Computed values

HSE06 predicts that cadmium iron oxide (CdFe2O4) (I4_1/amd, No. 141) (under biaxial strain of +2% in the (001) plane) has a magnetic moment of 0.00 μ_B/atom.

PBEsol predicts that bismuth chromium iridium oxide (Bi2CrIrO6) (P4mm, No. 99) (constrained to the Bi2CrCoO6 lattice) has a magnetic moment of 0.29 μ_B/atom.

PBE predicts that stannite Cu2CoSnS4 has a magnetic moment of 0.36 μ_B/atom.

revPBE predicts that MnFeNi6 (Pmm2) has a magnetic moment of 1.17 μ_B/atom.